alpha-quartz SiO2, defect pair of sulfur substituting for oxygen and germanium substituting for silicon (SO–GeSi), charge -1, spin 1/2, about C1 symmetry, nucleus: Ge with 3 O at 1.81 to 1.84 Å and 1 S at 2.39 Å, part of the defect and with the most spin
functional: HSE
remark: a lower, rearranged state exists; the isotropic part lacks core polarization
isotropic ⁷³Ge hyperfine constant: -720 MHz
anisotropic ⁷³Ge hyperfine coupling constant b (A∥ = a + 2b): -11.5 MHz

Ga2O3 in the amorphous state, O atom (bonded to 2 Ga; to 3 Ga without the defect; 3.00 Å from the defect) at an O vacancy holding two H (charge +2; as one H on metal and a hydroxyl; the missing O was bonded to 3 Ga; nearest metals Ga at 1.8 Å, Ga at 1.9 Å, Ga at 2.3 Å, Ga at 3.0 Å and Ga at 3.7 Å)
functional: HSE06 on r2SCAN geometries
remark: such values missed their lab check; a learned potential made the glass
¹⁷O QCC (C_Q): 4.71 MHz

aqueous Si(OH)F2-GeH3 + HF2⁻ reaction (Si–Ge cleavage, SiGe cluster model), 3 extra explicit H2O, [etchant] = 1 M, associative pathway
functional: ωB97M-V/C-PCM//B3LYP-D4
remark: this method missed its lab check; ωB97M-V's barriers for Ge and SiGe are far above those from measured etch rates
maximum Gibbs energy rise from the reactants or any minimum to a later transition state at 25 °C: 46.6 kJ mol⁻¹
log10 of the reaction rate per bond in 1/s from the Eyring equation at 25 °C with 1 M etchant: 4.6

α-Al2O3 (No. 167), defect pair of yttrium substituting for aluminum and fluorine substituting for oxygen (YAl–FO), charge 0, spin 1/2, about C1 symmetry, nucleus: F with 2 Al at 1.72 to 1.86 Å and 1 Y at 2.12 Å, part of the defect, 2.12 Å from the atom with the most spin
functional: HSE
remark: this charge is never the stable one; in a test radical the isotropic part was over 25% off the all-electron value
a_iso(¹⁹F): 552 MHz
axial component b of the fluorine-19 hyperfine interaction (A∥ = a_iso + 2b): 81.5 MHz

hydroxylated monoclinic ZrO2(001), with 7.5 bridging OH per nm², etch step *Zr + *OH + HF(g) + NH3(g) → *Zr-F + H2O(g) + NH3(g) (HF turning OH into H2O, with NH3 as the proton's relay), 1.07 nm² cell
functional: r2SCAN+rVV10
remark: not checked against measurements; other bonds change too
reaction energy from separated reactants to separated products at the most favorable site found: -0.49 eV

HfO2/SiO2 on Si0.5Ge0.5(001) pseudomorphically strained to Si, Si dangling bond (backed by one Ge, one O and one Si) with added F (charge 0; 0.2 Å into the Si0.5Ge0.5 from the Si0.5Ge0.5/SiO2 interface at the channel's upper face; nearest its centre are F at 0.8 Å, Si at 0.8 Å and O at 2.1 Å) in a stack
functional: PBEsol on HSE06 geometries
remark: atoms' shifts narrowly missed their lab check; one small model of the interface; the alloy is an ordered stand-in
defect-induced initial-state ΔE_B(Si 2p) for one atom at a distance of 0.8 Å from the defect center: 0.71 eV
defect-induced initial-state ΔE_B(O 1s) for one atom at a distance of 2.1 Å from the defect center: 0.15 eV
defect-induced initial-state ΔE_B(Ge 2p) for one atom at a distance of 2.6 Å from the defect center: 0.01 eV
defect-induced initial-state ΔE_B(Si 2p) for one atom at a distance of 2.7 Å from the defect center: -0.01 eV
defect-induced initial-state ΔE_B(O 1s) for one atom at a distance of 2.9 Å from the defect center: -0.11 eV
defect-induced initial-state ΔE_B(O 1s) for one atom at a distance of 3.1 Å from the defect center: -0.08 eV

Ga at the As site near the interface of pseudomorphic In0.5Ga0.5As on an InP(001) substrate, in the In0.5Ga0.5As, 1.0 Å away from interface 1, site bonded to 1 gallium and 3 indium atoms
functional: HISS
remark: one site in one model; one charge is only metastable; not converged with the cell's size; the same calculation in HSE06 missed its lab check
(+2/+1) charge transition level above the VBM of In0.5Ga0.5As: -0.29 eV
(+1/0) charge transition level above the VBM of In0.5Ga0.5As: -0.01 eV

one substitutional Br at a first-layer Ti site on Si/Ti-terminated TiSi2(131) (C54 structure), lattice constants ordered a < b < c, bromine displaced from the site upon relaxation
functional: rev-vdW-DF2
remark: metastable, as the impurity lies lower away from the site
Br z-coordinate relative to the top atoms of the clean slab (positive towards vacuum): 1.47 Å
Δr(Br) relative to the lattice site: 2.10 Å
Br–Si NN distance: 2.53 Å
Br–Ti NN distance: 2.76 Å
net charge on bromine (Bader partitioning): -0.56 e
largest atomic displacement in the host lattice: 0.20 Å

gaseous FeOCl2, name: dichlorooxoiron
functional: binary-encounter-Bethe (BEB) theory on G0W0 levels//ωB97X-D3(BJ)
remark: not checked against measurements
σ_ion (total, electron impact, 12 eV): 0.0326 Å²
σ_ion (total, electron impact, 15 eV): 1.20 Å²
σ_ion (total, electron impact, 20 eV): 3.69 Å²
σ_ion (total, electron impact, 30 eV): 7.11 Å²
σ_ion (total, electron impact, 50 eV): 10.2 Å²
σ_ion (total, electron impact, 70 eV): 11.0 Å²

surface reaction Si2H6_ads → SiH3SiH2_ads + H_ads on Ru(10-15) with 5.9 × 10¹⁴ cm⁻² of preadsorbed Si, surface cell area 1.35 nm²
functional: rev-vdW-DF2
remark: this method missed its lab check on clean surfaces' barriers; an adsorbate has partly split
reverse activation barrier from the separately adsorbed products: 1.08 eV

HCOOH* → HCO* + OH* on Ir(111) precovered with 7.8 Cl atoms/nm², surface cell area 1.03 nm²
functional: rev-vdW-DF2
remark: not checked against measurements; the layer rearranges into a higher form than its reference, and a lower one may exist; the search may have missed a lower arrangement of the layer
Δ_rE for separately adsorbed species: 0.69 eV

inward diffusion of O at the Si/Ti-terminated TiSi(210) surface, axes b < c < a, the most weakly bound atom of an adsorbed layer of 5.1 O atoms/nm² (5 per cell), with the others left on the surface, from its most stable site up to 2.15 Å deep to that 2.15 to 4.3 Å deep
functional: RPBE on rescaled rev-vdW-DF2 geometries
remark: not checked against measurements; not the effective barrier, as the route passes a lower minimum that would trap the atom
energy of the saddle point relative to the starting site, without zero-point energy: 1.29 eV

Si(100)-(2×1), with one OH and one H on each dimer, and every OH on the same side of the row, N atom (in C4H12NSi; bonded to 2 C and Si; accepting an H bond from O) of the adsorbed product of the step O-H* + SiH2(NEt2)2 → O-SiH2(NEt2)* + HNEt2, coverage 0.85 per nm²
functional: r2SCAN on r2SCAN+rVV10 geometries
remark: the surface is metastable, as it has a lower form; the product may have lower forms
Bader charge on N in the ground state: -1.52 e
QTAIM charge of N in the presence of the core hole, including the hole's charge: -1.33 e
change in adsorbate Bader electron population from the ground state to the core-hole state (overestimates electron transfer): 0.15

InGaZnO4 in the amorphous state, Zn atom (bonded to 4 O; to 5 O without the defect; 3.42 Å from the defect) at an O vacancy holding two H (charge 0; as one H on metal and a hydroxyl; the missing O was bonded to 3 In; nearest metals In at 2.0 Å, In at 2.2 Å, In at 2.3 Å, Zn at 3.0 Å and In at 3.2 Å)
functional: r²SCAN
remark: such values missed their lab check; a learned potential made the glass; includes a lasting rearrangement of the glass
⁶⁷Zn quadrupole coupling constant (C_Q): -32.4 MHz
EFG asymmetry parameter η: 0.60

SiH3CH3 adsorbed on Co/Si-terminated CoSi(100) precovered with 4.3 PF3 per nm², 1.17 nm² cell
functional: r2SCAN+rVV10//rev-vdW-DF2
remark: the same calculation in rev-vdW-DF2 missed its lab check on clean surfaces; the slab's lower magnetic state isn't used
adsorption energy E_ads (negative = bound): -1.31 eV

a-InGaZnO (In:Ga:Zn = 1:1:2), Zn atom (with a share of the trapped electrons; neighbours O at 1.97 and 2.09 Å; nearest metal Ga at 2.42 Å; 1.5 Å from the defect) at an O vacancy with one H 3.4 Å away (charge -1; as H on metal; the missing O was bonded to 1 Ga and 3 Zn; the metals nearest to the vacant site are Zn at 1.5 Å, Ga at 1.6 Å, Zn at 2.8 Å, Zn at 3.3 Å and Zn at 3.4 Å)
functional: r2SCAN ΔSCF
remark: not checked against measurements; a learned potential made the glass; metals trap two of the electrons, and in HSE06 such forms are almost never as stable as charge +1; without the cell's charged background, about 0.2 eV higher per unit of positive charge
Zn 2p binding energy relative to the average for zinc in the defect-free film: 0.64 eV

HfO2 on (001)-oriented Ge, Ge atom (bonded to 1 Cl at 2.22 Å and 3 Ge at 2.43 to 2.55 Å; bonded to the added Cl; 0.8 Å into the Ge from the interface) at a Ge dangling bond (backed by three Ge) with added Cl (charge 0; 0.2 Å into the amorphous HfO2 from the interface) in a stack
functional: PBEsol ΔSCF on HSE06 geometries
remark: atoms' shifts narrowly missed their lab check; one small model of the interface; includes a wider rearrangement of the stack
change in the same atom's Ge 2p binding energy on introducing the defect: 0.51 eV
Ge 2p chemical shift due to initial-state effects, relative to the same atom in the defect-free system: 0.46 eV
final-state relaxation contribution to the Ge 2p BE shift vs. the same atom with no defect: 0.05 eV

TaAs (No. 109), free-standing 1.17 nm thick (001) film, 8 atomic planes, different top and bottom terminations (top: Ta), ordered array of 8.4 F adatoms per nm² on the upper surface, at 300 K, current flow in the poorer-conducting in-plane ⟨100⟩ direction
functional: PBEsol on rescaled r2SCAN geometries
remark: not checked against measurements; for the clean film: a lower magnetic state may have been missed
ballistic conductance ratio G/G_clean (same crystallographic direction): 0.630

a-SiOₓ (x = 1.5, Si44O66 model), reaction Si-Si + HCl → Si-Cl + H-Si of one molecule with one Si-Si bond, breaking one 2.38 Å bond picked to give a low-energy transition state, where the target Si bonds to 3 O and 1 Si and the outgoing Si to 2 O and 2 Si, making angles of 108°, 108° and 115° with the bond being broken
functional: r2SCAN on r2SCAN+rVV10 geometries
remark: the same calculation in r2SCAN+rVV10 missed its lab check on reaction energies; the glass is a bond-switching model
energy of reaction from the separated gas molecule and glass, negative when energetically favored: -0.65 eV

hydroxylated monoclinic HfO2(-111) surface (2.3 terminal OH/nm², 2.3 bridging OH/nm²), Cu atom (in C5H12CuSi; bonded to 2 C, and to 2 O of the surface) of the adsorbed product of the step O-H* + Cu(hfac)(vtms) → O-Cu(vtms)* + Hhfac (vtms = vinyltrimethylsilane), adsorption density 0.76 nm⁻²
functional: r2SCAN on r2SCAN+rVV10 geometries
remark: the product may have lower forms
Bader charge on Cu in the ground state: 0.77 e
QTAIM charge of Cu in the presence of the core hole, including the hole's charge: 1.25 e
change in adsorbate Bader electron population from the ground state to the core-hole state (overestimates electron transfer): 0.16

zinc-blende GaAs (F-43m), B on Ga's site next to a vacancy of Ga, charge -2, spin 1/2, about Cs symmetry, nucleus: As with 4 Ga at 2.45 to 2.48 Å, 3.97 Å from the atom with the most spin, mean of 2 alike
functional: DD-PBE0 on HSE06 geometries
⁷⁵As nuclear quadrupole coupling constant: 9.37 MHz
spin density integrated over the atom's Voronoi cell: 0.043 electrons

beta-Si3N4, defect pair of phosphorus substituting for silicon and magnesium substituting for silicon (PSi–MgSi), charge 0, spin 1/2, about C1 symmetry, nucleus: Si with 4 N at 1.73 to 1.74 Å, 3.31 Å from the atom with the most spin
functional: PBEsol on HSE06 geometries
spin density integrated over the atom's Voronoi cell: 0.001 electrons

hydroxylated bixbyite In2O3(111), with 3.4 bridging OH per nm², reaction O-H* + O-In(NMe2)2* → (O)2In(NMe2)* + HNMe2 (later ligand exchange; following O-H* + In(NMe2)3 → O-In(NMe2)2* + HNMe2; the grafted In is bonded to two O of the surface), 1.78 nm² cell
functional: RPBE//r2SCAN+rVV10
remark: not checked against measurements; other bonds change too
reaction energy including product desorption: 0.97 eV
desorption energy of the gaseous product: 1.04 eV

the aqueous cleavage of the Ge-N bond of GeF3-NH2 (a cluster model of the oxidised surface of a nitride of Ge) by acid hydrolysis with H3O⁺, 3 further explicit waters, etchant at 1 mol/L, associative path
functional: LC-ωPBE-D3(BJ)/SMD//B3LYP-D4
remark: this method missed its lab check; the change with temperature is unreliable
log10 of the reaction rate per bond in 1/s from the Eyring equation at 80 °C with 1 M etchant: -2.6
log10 of the reaction rate per bond in 1/s from the Eyring equation at 160 °C with 1 M etchant: 0.3